Calculated properties

| Compound | System | Method | Remark | ΔH_r at 298 K [eV] |
|---|---|---|---|---|
| the reaction Mo(CH2CHCH2)Cp(CO)2(g) + 1/5 NH3(g) → Mo(s) + 13/5 CH2CCH2(g) + 1/5 HCN(g) + 2 CO(g) | - | CCSD(T) with measured sublimation enthalpies | - | 4.59 |
| reaction Ir(EtCp)(chd)(g) + 39/4 O2(g) → Ir(s) + C6H6(g) + 7 CO2(g) + 11/2 H2O(g) | chd: 1,3-cyclohexadiene | ωB97M(2) with measured sublimation enthalpies | the same calculation in ωB97M-V missed its lab check | -41.90 |
| reaction Cu(P(CH3)3)Cp(g) + 1/3 (CH3)2NNH2(g) → Cu(s) + CpH(g) + P(CH3)3(g) + 1/3 CH3NCH2(g) + 1/6 N2(g) | - | ωB97M-V with measured sublimation enthalpies | this method missed its lab check | -0.19 |
| reaction WOCl4(g) + 8/17 (CH3)3CNH2(g) → W(s) + 5/17 CH3CCH(g) + CO(g) + 4/17 N2(g) + 4 HCl(g) | - | ωB97M(2) with measured sublimation enthalpies | the same calculation in ωB97M-V missed its lab check | 3.58 |